{"compound": "surface reaction BF(ads) → B(ads) + F(ads) on W(110)", "method": "rev-vdW-DF2", "remark": "not checked against measurements", "reaction energy (each species adsorbed separately) [eV]": 0.43}
{"compound": "*CH₃CH₂CHC → *CH₂CH₂CHC + *H over Ir(211)", "method": "RPBE//rev-vdW-DF2", "remark": "not checked against measurements", "reaction energy (each species adsorbed separately) [eV]": -0.01}
{"compound": "RuH₂(PF₃)₂* fragmentation step giving RuH₂(PF₃)* + PF₃* on an Ru(0001) slab", "method": "rev-vdW-DF2", "remark": "this method puts whole depositions too far uphill; a ligand is bound by another atom than usual", "reaction energy (each species adsorbed separately) [eV]": -0.01}
{"compound": "clean Cu(111)", "system": "reaction [C4H6O2]H* + RuO4 → [C4H6O2]ORuO2(OH)* at a full inhibitor layer of butanoic acid (bound by nPrCOOH → C4H7O2* + ½ H2; 6.1 per nm²), simulation cell cross-section 1.48 nm²", "method": "rev-vdW-DF2//r²SCAN+rVV10", "remark": "not checked against measurements", "reaction energy (from the separated reactants to the adsorbed products) [eV]": -1.20}
{"compound": "decomposition of adsorbed SiOC(CH₃)(CHC(CH₃)(O)) to adsorbed acetylacetonate and adsorbed atomic silicon on the (111) surface of rhodium", "system": "acac: acetylacetonate", "method": "r²SCAN+rVV10//rev-vdW-DF2", "remark": "not checked against measurements; the slab's lower magnetic state isn't used", "reaction energy (each species adsorbed separately) [eV]": 0.29}
{"compound": "reaction Al(N(CH3)2)(C2H5)2* → Al(N(CH3)2)(C2H5)* + C2H5* on Al-terminated Al3Ta(110)", "method": "rev-vdW-DF2", "remark": "this method puts whole depositions too far uphill", "reaction energy (each species adsorbed separately) [eV]": 0.07}
{"compound": "surface reaction CH₃N(CH₂)CH₃_ads → CH₃N(CH₂)CH₂_ads + H_ads on RhAl(110), Al/Rh termination", "method": "rev-vdW-DF2", "remark": "not checked against measurements", "reaction energy (each species adsorbed separately) [eV]": -0.05}
{"compound": "bare GaN(10-10)", "system": "reaction Be (adatom) + Ga (top layer) → Be (top layer) + Ga (adatom) (an adatom's exchange into the top layer), periodic surface cell, 1.32 nm²", "method": "RPBE//r²SCAN+rVV10", "remark": "not checked against measurements", "reaction energy [eV]": -2.25}
{"compound": "amorphous Al2O3 with 7.2 OH per nm²", "system": "reaction [C2H3O2]* + MoOF4 → F* + [C2H3O2]MoOF3* at a full inhibitor layer of acetic acid (bound by AcOH + OH* → C2H3O2* + H2O; 5.4 per nm²), less one molecule per cell,, 1.11 nm² cell", "method": "rev-vdW-DF2//r²SCAN+rVV10", "remark": "not checked against measurements; in the adsorbed product the ligand only bridges to the surface; one patch of a glass that a learned potential made; the reference layer relaxed to a lower form; the slab has a lower form", "reaction energy (from the separated reactants to the adsorbed products) [eV]": -0.56}
{"compound": "clean Co(0001)", "system": "reaction HfCl4 → HfCl3* + Cl* at a full inhibitor layer of ethanol (bound by EtOH → C2H5O* + ½ H2; 5.4 per nm²), simulation cell cross-section 1.47 nm²", "method": "r²SCAN+rVV10", "remark": "not checked against measurements; the inhibitors move aside, over an unknown barrier", "reaction energy (from the separated reactants to the adsorbed products) [eV]": -0.91}
{"compound": "surface decomposition of CNH₂* to CNH* + H* on the Si termination of tetragonal-phase MoSi₂(112)", "method": "optB88-vdW//rev-vdW-DF2", "remark": "not checked against measurements", "reaction energy (each species adsorbed separately) [eV]": -0.17}
{"compound": "reaction Mo(CH2CHCH2)Cp(CO)2* → Mo(CH2CHCH2)Cp(CO)* + CO* on Mo(321)", "method": "optB88-vdW//rev-vdW-DF2", "remark": "this method puts whole depositions too far uphill", "reaction energy (each species adsorbed separately) [eV]": -0.75}
{"compound": "reaction Al(CH3CH(CH2)CH3)(iPr-amd)* → Al(iPr-amd)* + CH3CH(CH2)CH3* on Al-terminated θ-CuAl2(001)", "system": "iPr-amd: N,N'-diisopropylacetamidinate", "method": "RPBE//rev-vdW-DF2", "remark": "this method puts whole depositions too far uphill", "reaction energy (each species adsorbed separately) [eV]": 0.12}
{"compound": "the reaction SiHBr3* → SiHBr2* + Br* on Si-terminated TaSi2(10-12)", "method": "rev-vdW-DF2", "remark": "not checked against measurements", "reaction energy (each species adsorbed separately) [eV]": -1.19}
{"compound": "otherwise adsorbate-free Si(001)-2×1 at +3.0% in-plane strain", "system": "reaction GeH3* → GeH2* + H* (decomposition of an adsorbed fragment; the group's H moves to a surface Si atom that is two bonds from its site, and its Ge atom bonds to a surface Si atom that is bonded to its site) at the two atoms of one dimer (Si-GeH3 and Si-H), periodic surface cell, 2.51 nm²", "method": "rev-vdW-DF2//r²SCAN+rVV10", "remark": "not checked against measurements; a bare dimer is flat rather than buckled in some state; on this stretched face a flat dimer may be lower; the path was followed in a higher electronic state", "reaction energy [eV]": 0.03}
{"compound": "amorphous phase of Hf₂Si₂O₅N₂", "system": "reaction Hf-O + H2O → Hf-OH + H-O of one molecule with one Hf-O bond, cleavage of one typical 2.36 Å bond between the attacked Hf (bonded to 6 O, 1 N) and O (bonded to 3 Hf, at 91° and 124° to the cleaved bond)", "method": "PBE0-D3(BJ) on r²SCAN+rVV10 geometries", "remark": "the same calculation in r2SCAN+rVV10 missed its lab check on reaction energies; a learned potential made the glass; other bonds change too; the search is unsure in glasses with a metal", "reaction energy (from the free gas and the empty glass, negative if favourable) [eV]": 0.79}
{"compound": "SiClF₃* → SiClF₂* + F* step on the Si-terminated PtSi(011) slab (axes b < a < c)", "method": "r²SCAN+rVV10//rev-vdW-DF2", "remark": "not checked against measurements", "reaction energy (each species adsorbed separately) [eV]": -1.34}
{"compound": "a-Si₃N₄ slab terminated by NH₂ (4.3 nm⁻²) and NH (4.3 nm⁻²)", "system": "reaction N-H* + HfCp2Cl2 → N-Hf(C5H5)2Cl* + HCl (HfCp2Cl2 = dichlorobis(cyclopentadienyl)hafnium) at a full inhibitor layer of acetic acid (bound by AcOH + NH2* → C2H3O2* + NH3; 4.3 per nm²), simulation cell cross-section 1.16 nm²", "method": "ωB97M-V//r²SCAN+rVV10", "remark": "not checked against measurements; its edge-sharing tetrahedra may be unusually reactive; one patch of a glass that a learned potential made; the slab has a lower form", "reaction energy (from the separated reactants to the separated products) [eV]": 1.80}
{"compound": "a-SiCN:H (39 at.% H, Si₃₆N₂₂C₂₈H₅₄)", "system": "reaction Si-N + HCl → Si-Cl + H-N of one molecule with one Si-N bond, cleavage of one typical 1.77 Å bond between the attacked Si (bonded to 3 N, 1 C) and N (bonded to 3 Si, at 118° and 122° to the cleaved bond)", "method": "r²SCAN+rVV10", "remark": "this method missed its lab check on reaction energies; the glass is a bond-switching model", "reaction energy (from the free gas and the empty glass, negative if favourable) [eV]": -0.79}
{"compound": "decomposition of SiCl₃OCH(CH₃)₂* into CH₃CH(CH₃)O* + SiCl₃* on the Si-terminated (021) facet of TiSi₂ in the C49 structure (cell axes a < c < b)", "method": "RPBE//rev-vdW-DF2", "remark": "not checked against measurements", "reaction energy (each species adsorbed separately) [eV]": -0.34}
{"compound": "the reaction cyclo[CH2CH2CH2CHCH]* → cyclo[CH2CH2CHCHCH]* + H* on Si-terminated NiSi2(111)", "method": "RPBE//rev-vdW-DF2", "remark": "not checked against measurements", "reaction energy (each species adsorbed separately) [eV]": 0.33}
{"compound": "clean (100) surface of TiN", "system": "reaction [C6H5N]H* + HfCl4 → [C6H5N]HfCl3* + HCl at a full inhibitor layer of aniline (bound by aniline → C6H6N* + ½ H2; 4.5 per nm²), less one molecule per cell,, simulation cell cross-section 1.78 nm²", "method": "optB88-vdW//r²SCAN+rVV10", "remark": "not checked against measurements", "reaction energy (from the separated reactants to the separated products) [eV]": 0.99}
{"compound": "the reaction Co(PF3)* → Co* + PF3* on Co/Si-terminated CoSi(100) precovered with 15.4 Si per nm²", "system": "1.17 nm² cell", "method": "r²SCAN+rVV10//rev-vdW-DF2", "remark": "this method puts whole depositions too far uphill; the surface itself rearranges; the layer rearranges into a higher form than its reference, and a lower one may exist; the slab's lower magnetic state isn't used", "reaction energy (each species adsorbed separately) [eV]": 0.58}
{"compound": "amorphous phase of HfAl₂O₅", "system": "reaction Hf-O + H2O → Hf-OH + H-O of one molecule with one Hf-O bond, avg. over 3 typical bond sites", "method": "rev-vdW-DF2 on r²SCAN+rVV10 geometries", "remark": "the same calculation in r2SCAN+rVV10 missed its lab check on reaction energies; a learned potential made the glass; the search is unsure in glasses with a metal; many such bonds gave no path; at some sites the attacked bond doesn't fully break", "reaction energy (from the free gas and the empty glass, negative if favourable) [eV]": 0.20}